Computed values

Crystal; Space group; Case; Method; Remark; Result; measured
ordered Ga₀.₇₅Al₀.₂₅P; P4̄3m; gap: G0W0, wavelength: 193, period: 100, width: 30, height: 150; r2SCAN+rVV10 with the gap of G0W0 from r2SCAN, with independent particles; -; "film RI at 193 nm 2.20; film k at 193 nm 2.94"; -
GaZnPt₂; Fm3̄m; -; r2SCAN+rVV10; -; heat of formation -0.56 eV/atom; -
AlZnSbTe; Pmn2₁; -; HSE; -; magnetization M 0.00 μB/atom; -
SnRaO₃; R3̄m; -; r²SCAN; -; B_0 104 GPa; -
Al₅CuTe₈; P4̄2m; -; r2SCAN+rVV10; -; heat of formation -0.48 eV/atom; -
Fe7Al; Im-3m; -; r²SCAN; -; calculated band gap 0.00 eV; -
C₄H₇AsO₂S₂; P2₁2₁2₁; -; r2SCAN+rVV10; -; heat of formation -0.32 eV/atom; -
B2 calcium telluride; -; -; PBE0; -; "ε_∞ 7.35; lowest optical phonon frequency at Γ 81 cm^-1; highest zone-centre vibrational frequency including the LO shift 190 cm^-1"; -
Ta2Pt3S8; Pbam; -; r2SCAN+rVV10; -; calculated band gap 0.78 eV; -
Y3ZrO; Pm-3m; -; r²SCAN; -; "proportion of the positive part of the thermal expansion coefficient α at 300 K cancelled by phonons with Grüneisen parameter γ < 0, from the r2SCAN functional 2 %; fully quasi-harmonic mean linear thermal expansivity at T = 300 K computed with r2SCAN 12.0 ×10⁻⁶ K⁻¹"; -
GaZn₂CuS₄; I4̄2m; -; r²SCAN; without LO-TO splitting; top zone-centre optical mode 354 cm^-1; -
ZnV₄P₆O₂₄; P1̄; -; r2SCAN+U; -; "maximum local moment m_max 0.83 Bohr magnetons; μ_0M_s 0.00 T; energy gain of the FM state over the most stable alternative spin configuration -5 meV per magnetic atom"; -
Tb₄GeTe₃; Cmmm; -; r²SCAN; -; "ratio of the two largest principal plasma energies (smaller/larger) 0.94; solar absorption efficiency of a flat surface 61 %; visible light transmittance of a film 10 nm thick 49 %; −ε′/ε″ (300 nm) 0.00; R at 300 nm 33 %; reflectivity difference ΔR between polarisations at λ = 300 nm 2 points"; -
CaW2O6; Cmcm; no spin; r2SCANh; -; calculated band gap 0.00 eV; -
In₂Ba₃P₄; C2/c; -; r²SCAN; -; "κ_lat along the a axis at 300 K from the phonon Boltzmann equation in r2SCAN 1.44 W m-1 K-1; component of the lattice thermal conductivity tensor along b at 300 K (DFT-r2SCAN, BTE) 1.43 W m-1 K-1; c-axis lattice thermal conductivity at 300 K from the Boltzmann transport equation with r2SCAN 1.24 W m-1 K-1; MFP below which phonons contribute 50% of κ_lat at 300 K (r²SCAN, BTE) 44.7 nm; r2SCAN-BTE orientationally averaged lattice thermal conductivity at 300 K in the isotopically pure limit 1.37 W m-1 K-1; 4-phonon to total scattering rate ratio for heat-carrying modes (phonon BTE, r2SCAN, 300 K) 11.6 %"; -
AlCdSbTe; Pmn2₁; start: r²SCAN; G0W0 from r2SCAN; -; "min. E_g^dir (G0W0, r2SCAN start) 2.13 eV; ΔE_g (direct minus fundamental, G0W0 from r²SCAN) 0.00 eV"; -
Nb₂Te₂Se; P2₁/m; -; r²SCAN; -; "G-modulus 17 GPa; modulus of elasticity in tension 42 GPa"; -
Y₅Ge₃; P6₃/mcm; -; r²SCAN; -; "mass density 5.46 g cm⁻³; energy above the convex hull of competing phases -41 meV/atom; E_coh per atom 4.96 eV/atom; DOS(E_F) 0.49 per eV per atom"; density 5.4 g/cm³ (hexagonal)
Cu₅VO₁₀As; P2₁/c; -; r2SCAN+U; -; "G-modulus 39 GPa; modulus of elasticity in tension 95 GPa"; -
Bi₂CdSr(112) surface; I4/mmm; -; r2SCAN+rVV10; -; electron work function 3.96 eV; -
Al₅Ir₆Mg; Immm; -; r²SCAN; -; magnetization M 0.00 μB/atom; -
molybdenum ditelluride (MoTe₂); P2₁/m; -; r2SCAN+rVV10; -; magnetization M 0.00 μB/atom; -
Ni₃Co₄; R3; -; r2SCAN+rVV10; -; B_0 231 GPa; -
SnCdGeAsP; P1; -; r²SCAN; -; "G-modulus 31 GPa; modulus of elasticity in tension 78 GPa"; -